First-principles data

Within PBEsol, AlLa$_{2}$O$_{6}$Sc (R$\bar{3}$, no. 148) (biaxially strained by -1% in the (0001) plane) is found to have an energy relative to the unstrained cell of 3.037 meV/atom and a mean in-plane stress, positive in tension of -3.850 GPa.
Within PET-OMat-S+D3(BJ) (machine-learned potential), Mg2ZnO3 (P-3m1) (-1.6% uniaxial strain along [0001]) is found to have an energy relative to the unstrained cell of 2.211 meV/atom and a uniaxial stress, positive in tension of -4.586 GPa.
Within PBEsol, Ir$_{3}$La (R$\bar{3}$m, no. 166) (biaxially strained by +1.6% in the (0001) plane) is found to have an energy relative to the unstrained cell of 10.25 meV/atom and a mean in-plane stress, positive in tension of 5.496 GPa.
ordered Sn$_{0.25}$Ge$_{0.125}$Si$_{0.625}$ (Pm, no. 6) (biaxially strained by +1.5% in the (100) plane) was studied in r²SCAN, where its energy relative to the unstrained cell equals 5.575 meV/atom and its mean in-plane stress, positive in tension equals 2.503 GPa.
FeMn$_{2}$Ni$_{4}$Pt (Pmm2, no. 25) (biaxially strained by +3% in the (010) plane) was studied in MACE-MPA-0 (machine-learned potential), where its energy relative to the unstrained cell equals 15.35 meV/atom and its mean in-plane stress, positive in tension equals 6.015 GPa.
ordered Hf$_{0.5}$Ti$_{0.5}$C (R$\bar{3}$m, no. 166) ((0001)-plane biaxial strain: -2.25%, cell clamped out of plane) was studied in PET-OMat-S (machine-learned potential), where its energy relative to the unstrained cell equals 21.85 meV/atom and its mean in-plane stress, positive in tension equals -14.53 GPa.
MgI2O6 (P21) (+2.25% shear strain between [010] and [001]) was studied in MACE-MPA-0+D3(BJ) (machine-learned potential), where its energy relative to the unstrained cell equals 0.762 meV/atom and its shear stress equals 0.747 GPa.
Ag$_{5}$CuSn$_{2}$ (Pmm2, no. 25) (uniaxial [100] strain of -1.5%) was studied in PBE (remark: doubtful), where its energy relative to the unstrained cell equals 1.318 meV/atom.
Within r2SCAN+D4, ordered In$_{0.25}$Ga$_{0.75}$Se$_{0.5}$S$_{0.5}$ (P3m1, no. 156) (+3% axial strain along [1$\bar{1}$00] at fixed cross-section) is found to have an energy relative to the unstrained cell of 6.499 meV/atom and a uniaxial stress, positive in tension of 2.775 GPa.
4H-CGe (P6$_{3}$mc, no. 186) (biaxially strained by -2% in the (0001) plane) was studied in LDA, where its energy relative to the unstrained cell equals 15.92 meV/atom and its mean in-plane stress, positive in tension equals -11.60 GPa.
A sheet of GeBiSbTe4 (+3% uniaxial strain along a shortest lattice vector) was studied in PET-MAD-S 1.6 (machine-learned potential), where its energy relative to the unstrained cell equals 4.392 meV/atom and its uniaxial stress, positive in tension equals 2.034 N/m.
C$_{3}$Ge$_{4}$Sn (P3m1, no. 156) (biaxially strained by +1% in the (0001) plane) was studied in PET-OMat-S (machine-learned potential), where its energy relative to the unstrained cell equals 1.972 meV/atom and its mean in-plane stress, positive in tension equals 1.932 GPa.
tetragonal As$_{2}$BaNi$_{2}$ (+3% axial strain along [001] at fixed cross-section) was studied in MACE-MPA-0 (machine-learned potential), where its energy relative to the unstrained cell equals 3.166 meV/atom and its uniaxial stress, positive in tension equals 1.540 GPa.
PbSnSSe (R3m) (+1.6% biaxial strain in the (0001) plane) was studied in PBEsol, where its energy relative to the unstrained cell equals 3.064 meV/atom and its mean in-plane stress, positive in tension equals 1.224 GPa.
B$_{2}$GaN$_{3}$ (Imm2, no. 44) ((001)-plane biaxial strain: +1.6%, cell clamped out of plane) was studied in PBEsol, where its energy relative to the unstrained cell equals 7.746 meV/atom and its mean in-plane stress, positive in tension equals 10.54 GPa.
Within MACE-MPA-0 (machine-learned potential), Ge$_{2}$Sb$_{2}$Se$_{2}$Te$_{3}$ (Cm, no. 8) (biaxially strained by +1.2% in the (001) plane) is found to have an energy relative to the unstrained cell of 1.651 meV/atom and a mean in-plane stress, positive in tension of 0.696 GPa.
CuPd$_{3}$ (Cmmm, no. 65) (biaxially strained by +1.6% in the (001) plane) was studied in PBE (remark: doubtful), where its energy relative to the unstrained cell equals 5.789 meV/atom.
Within SevenNet-l3i5 (machine-learned potential), O$_{7}$WZn$_{4}$ (F$\bar{4}$3m, no. 216) ((111)-plane biaxial strain: +2%, cell clamped out of plane) is found to have an energy relative to the unstrained cell of 10.12 meV/atom and a mean in-plane stress, positive in tension of 5.694 GPa.
Ge4SSe2Te (Pm) (+2.25% biaxial strain in the (001) plane, other dimensions held) was studied in rVV10, where its energy relative to the unstrained cell equals 6.549 meV/atom and its mean in-plane stress, positive in tension equals 1.693 GPa.
HfNbN2 (P-6m2) (+0.5% biaxial strain in the (0001) plane) was studied in PET-OMat-S (machine-learned potential), where its energy relative to the unstrained cell equals 1.001 meV/atom and its mean in-plane stress, positive in tension equals 2.818 GPa.
Within SevenNet-0 (machine-learned potential), F$_{4}$KY (R$\bar{3}$m, no. 166) (strained +1.5% in shear between [0001] and [1$\bar{1}$00]) is found to have an energy relative to the unstrained cell of 0.288 meV/atom and a shear stress of 0.371 GPa.
Within PET-OMat-S (machine-learned potential), Bi$_{3}$S$_{2}$SbTe$_{4}$ (Cm, no. 8) (strained +2.25% in shear between [100] and [010]) (remark: doubtful: it relaxed to a cell whose proportions differ from the given one's by over 8%) is found to have an energy relative to the unstrained cell of -0.022 meV/atom and a shear stress of 0.009 GPa.
Within LDA, ordered Mg$_{0.5}$Zn$_{0.5}$O (R3m, no. 160) (uniaxial [11$\bar{2}$0] strain of -1.2%) is found to have an energy relative to the unstrained cell of 0.640 meV/atom and a uniaxial stress, positive in tension of -1.508 GPa.
Within LDA, Br$_{2}$CsISn perovskite (P4/mmm, no. 123) (uniaxial [110] strain of -2%) is found to have an energy relative to the unstrained cell of 1.142 meV/atom and a uniaxial stress, positive in tension of -0.475 GPa.
KLaO$_{6}$Sn$_{2}$ (P4/mmm, no. 123) ((001)-plane biaxial strain: +2.4%, cell clamped out of plane) was studied in MACE-MPA-0 (machine-learned potential), where its energy relative to the unstrained cell equals 15.54 meV/atom and its mean in-plane stress, positive in tension equals 7.004 GPa.
Within rigid-ion Morse (force field), O$_{3}$SnSr (Imma, no. 74) ((001)-plane biaxial strain: -4.5%, cell clamped out of plane) is found to have an energy relative to the unstrained cell of 66.50 meV/atom and a mean in-plane stress, positive in tension of -19.67 GPa.
In$_{3}$Li$_{2}$PbSn$_{2}$ (Pmmm, no. 47) (biaxially strained by +1.5% in the (001) plane) was studied in PET-MAD-S 1.6 (machine-learned potential), where its energy relative to the unstrained cell equals 2.044 meV/atom and its mean in-plane stress, positive in tension equals 0.880 GPa.
Within PBEsol, wurtzite AlSb (P63mc) (+1.2% biaxial strain in the (11-20) plane) is found to have an energy relative to the unstrained cell of 2.809 meV/atom and a mean in-plane stress, positive in tension of 1.266 GPa.
Within PET-MAD-S 1.6+D3(BJ) (machine-learned potential), SSb$_{2}$SeTe (R3m, no. 160) (biaxially strained by -0.75% in the (0001) plane) is found to have an energy relative to the unstrained cell of 0.781 meV/atom and a mean in-plane stress, positive in tension of -0.583 GPa.
Within rigid-ion Morse (force field), CrFeO$_{3}$ (R32, no. 155) (biaxially strained by +2.25% in the (11$\bar{2}$0) plane) is found to have an energy relative to the unstrained cell of 11.36 meV/atom and a mean in-plane stress, positive in tension of 8.129 GPa.
Al$_{3}$NiRu (I4mm, no. 107) (biaxially strained by +1% in the (110) plane) was studied in SevenNet-l3i5 (machine-learned potential), where its energy relative to the unstrained cell equals 1.846 meV/atom and its mean in-plane stress, positive in tension equals 2.198 GPa.
Within PBE+D3(BJ), ordered Hg$_{0.5}$Zn$_{0.5}$S (P3m1, no. 156) ((10$\bar{1}$0)-plane biaxial strain: +1%, cell clamped out of plane) is found to have an energy relative to the unstrained cell of 2.111 meV/atom and a mean in-plane stress, positive in tension of 1.379 GPa.